Calculated properties

| formula | symmetry | case | experiment | theory | remark | result |
|---|---|---|---|---|---|---|
| SrAg(SO4)2 | P-1, no. 2 | - | - | r2SCAN | without LO-TO splitting | highest optical phonon frequency at Γ 1171 cm^-1 |
| RbTiBr3 | P-1, no. 2 | - | - | r2SCAN+U+rVV10 | - | mean force-constant self-term for Rb 15 N/m; mean force-constant self-term for Ti 118 N/m; mean force-constant self-term for Br 59 N/m |
| CoPd2F9 | C2 | - | - | PBEsol+U | has imaginary modes; without LO-TO splitting | highest optical phonon frequency at Γ 564 cm^-1 |
| BaPdAs2 | Cmcm, no. 63 | - | - | r2SCAN + SOC | The undoped crystal's own electrons and holes change the coefficient by 10 μV/K or more up to 10²¹ per cm³ at 300 K, up to 10²¹ at 600 K and up to 10²¹ at 900 K, and the second set's often at heavier doping and lower temperature too. Those values, of which some even have their sign reversed, hang on the overlap, and on giving electrons and holes the same relaxation time. r2SCAN can close a real gap. HSE06 gives these bands no gap | intrinsic σ/τ along c at 300 K 430 ×10¹⁸ per Ω m s; intrinsic σ/τ along c at 600 K 430 ×10¹⁸ per Ω m s; intrinsic σ/τ along c at 900 K 430 ×10¹⁸ per Ω m s |
| BaCo2V2O8 | R-3, no. 148 | - | - | r2SCAN+U and HSE06 | - | εs 11.1 |
| MoZn7 | Fm-3m, no. 225 | hole transport | - | r2SCAN + SOC | The undoped crystal's own electrons and holes change the coefficient by 10 μV/K or more up to 10²¹ per cm³ at 300 K, up to 10²¹ at 600 K and up to 10²¹ at 900 K, and the second set's often at heavier doping and lower temperature too. Those values hang on the overlap, and on giving electrons and holes the same relaxation time. HSE06 gives these bands no gap | thermoelectric power (TEP) at 600 K with doping of 1e+18 per cubic centimetre 4 μV/K; thermoelectric power (TEP) at 600 K with doping of 1e+19 per cubic centimetre 4 μV/K; thermoelectric power (TEP) at 600 K with doping of 1e+20 per cubic centimetre 4 μV/K; thermoelectric power (TEP) at 600 K with doping of 1e+21 per cubic centimetre 4 μV/K |
| Ba2InAlSe5 | Cmc21, no. 36 | - | - | r2SCAN+rVV10 | - | mean phonon frequency ⟨ω⟩ for Ba atoms 88 cm^-1; mean phonon frequency ⟨ω⟩ for In atoms 107 cm^-1; mean phonon frequency ⟨ω⟩ for Al atoms 297 cm^-1; mean phonon frequency ⟨ω⟩ for Se atoms 129 cm^-1 |
| Ni2VGa | Fm-3m | - | - | r2SCAN | - | pressure shift rate of the highest-frequency vibrational mode 2.2 cm-1/GPa; mode Grüneisen parameter γ(ω_max) 1.95; minimum mode Grüneisen parameter for frequencies at or above 50 cm-1 1.95; modulus of volume elasticity 205 GPa |
| ScNiAl2 | Cmcm, no. 63 | - | - | r2SCAN | - | 1D u_rms(Sc) at 0 K 0.046 Å; 1D u_rms(Ni) at 0 K 0.041 Å; 1D u_rms(Al) at 0 K 0.050 Å |
| LaAu(CO3)2 | C2/c, no. 15 | - | - | r2SCAN | without LO-TO splitting | highest optical phonon frequency at Γ 1573 cm^-1 |
| Fe10O11 | P-1 | - | - | r2SCAN+U | - | 1D u_rms(Fe) at 298 K 0.073 Å; 1D u_rms(O) at 298 K 0.077 Å |
| Mg(H2PO4)2·4H2O | P-1, no. 2 | - | - | r2SCAN+rVV10 | - | distance to the convex hull 0.0 meV per atom; cohesive energy of the solid 4.25 eV atom⁻¹; volumetric mass density 2.09 g/cm³ |
| K2Mn3(SO4)3(OH)2·2H2O | Cmc21, no. 36 | - | - | r2SCAN+U and HSE06 | has imaginary modes | clamped-ion dielectric permittivity ε(∞) 2.47; real part of the refractive index 1.57; birefringence magnitude 0.013; sub-bandgap reflectance 0.049; αel 27.2 Å³ per formula unit; frequency of the highest polar LO mode 3761 cm^-1 |
| zinc-blende MgSe | - | - | MgSe (rock-salt, Fm-3m): electronic permittivity 5.95 | r2SCAN | - | temperature coefficient of the band gap at 300 K -1.00 meV/K; energy gap shift due to zero-point motion -195 meV; band-gap renormalisation ΔEg at T = 300 K -404 meV; Eg(300 K) − Eg(0 K) -209 meV; average ion-clamped dielectric constant 4.20 |
| AgAsO2 | C2, no. 5 | - | - | r2SCAN | - | specific isochoric heat capacity cv at T = 298 K 0.378 kJ/(kg K) |
| Hf(BH4)4 | P-43m, no. 215 | - | - | r2SCAN+rVV10 | has imaginary modes | largest imaginary phonon frequency -208 cm^-1; high-frequency edge of the phonon DOS 2693 cm^-1 |
| CaCu3Pt4O12 | Im-3 | - | - | r2SCAN | - | net magnetic moment μ 0.00 μB/atom |
| GeNb2O6 | R3, no. 146 | - | - | r2SCAN | - | spontaneous polarization Ps 14.3 μC cm⁻²; switching energy barrier ΔE (upper limit) 24.9 meV per atom; upper bound to the double-well depth of the polar distortion 24.9 meV per atom; upper bound on the ideal switching field 32.7 MV/cm; excess energy of the non-polar reference phase over the polar crystal 24.9 meV per atom |
| GaN | P42/mnm, no. 136 | temperature: 300 K | - | r2SCAN | - | median mean free path (MFP) of heat-conducting phonons 670 nm; v_median of heat-carrying phonons 3.9 km/s; τ_median of heat-conducting phonons 140 ps |
| YBiOS2 | P4/nmm, no. 129 | - | - | r2SCAN+rVV10 | without LO-TO splitting | highest optical phonon frequency at Γ 530 cm^-1 |
| Ca4Bi2Te | I-42d, no. 122 | temperature: 300 K | - | r2SCAN+rVV10 | - | 50% thermal conductivity accumulation frequency 33 cm^-1; 90% thermal conductivity accumulation frequency 67 cm^-1 |
| Zn3Al2Se6 | R3, no. 146 | temperature: 600 K | - | r2SCAN | - | κ_lat (a axis) 3.0 W m-1 K-1; lattice thermal conductivity κl in the b direction 3.0 W m-1 K-1; lattice thermal conductivity along the c axis 3.3 W m-1 K-1 |
| sodalite-type Li4Be3(PO4)3Cl | - | - | - | r2SCAN | signs depend on the cell's orientation | e14 0.10 C/m2 |
| Ba2Hf3O8 | C2/m, no. 12 | - | - | r2SCAN | - | 1D u_rms(Ba) at 298 K 0.086 Å; 1D u_rms(Hf) at 298 K 0.071 Å; 1D u_rms(O) at 298 K 0.088 Å |